With HSE06 hybrid DFT, we obtain for BaGdO3 [#167] a computed E_gap of 0.0 eV.

Calculations on the AlMg3Sm4 (0001) surface [#166] with r2SCAN meta-GGA yield a surface formation energy of 1.1 J m-2.

With derived from HSE06, and from the study of self-trapping (r²SCAN+rVV10, with the carrier's self-interaction removed), with any spin-orbit correction, we obtain for CuRb2S4Ta [#70] a computed separation of the self-trapped hole level from the CBM (any SOC correction included in the gap) of 2.93 eV.

Calculations on the (010) surface of NaAgGe [Pnma] with r2SCAN meta-GGA (remark: on (010), next to Ag and Ge) yield a r2SCAN H2(g) dissociative chemisorption barrier of 0.74 eV and a transition-state energy E_TS for dissociative adsorption of H2 (r²SCAN) of 0.74 eV.

Calculations on cubic perovskite cesium cadmium bromide with r²SCAN+rVV10 yield a rigidity modulus of 16 GPa and a modulus of elasticity of 40 GPa. In experiments on CsCdBr3 (hexagonal, P63/mmc), the shear modulus is 7.7 GPa (G66 component).

Calculations on Ag2CuPSe4 [#82] with r2SCAN meta-GGA yield an electronic dielectric permittivity ε_el (r2SCAN meta-GGA) of 10.17.

With r2SCAN meta-GGA, we obtain for AsMnNi6 [#123] a rigidity modulus of 88 GPa and a modulus of elasticity of 229 GPa.

Calculations on FeSiB [C2/m] with r2SCAN meta-GGA yield a V/N of 10 Å³ per atom.

With r²SCAN+U, we obtain for O32Sr16V7W [#123] a formation energy per atom of -3.0 eV atom⁻¹.

With r2SCAN meta-GGA, we obtain for BaF5In [#14] a V/N of 16 Å³ per atom.

Calculations on the MoSi2-type Ni2Ta (110) surface (NM calculation) with r2SCAN meta-GGA yield an E_vac − E_F of 4.8 eV.

With r²SCAN+rVV10, we obtain for Ga15Se40W [#1] a V/N of 26 Å³ per atom.

Calculations on Ag7Cr8LiS32Zr8 [#42] with r2SCAN meta-GGA yield a computed E_gap of 0.9 eV.

Calculations on AsN9 [#14] with r2SCAN meta-GGA yield a total magnetic moment per atom of 0.0 μB per atom.

With r2SCAN meta-GGA, we obtain for Gd2HfS5 [#62] a formation energy per atom of -2.2 eV atom⁻¹.

Calculations on MnFe3Co4 [Im-3m] with r2SCAN meta-GGA yield a rigidity modulus of 125 GPa and a modulus of elasticity of 311 GPa.